DFT results

Compound	System	Method	Remark	E$_{form}$,min + E$_{mig}$ (long-range), charge +1 [eV]
H_i in a-InGaZnO$_4$ (quench rate 270 K/ps)	sample #4 (168 atoms), Fermi level at the CBM, relative to ½H$_2$	DD-PBE0	a learned potential made the glass; the activation energy is too high, to judge by measurements; the highest saddle's energy is only estimated	0.62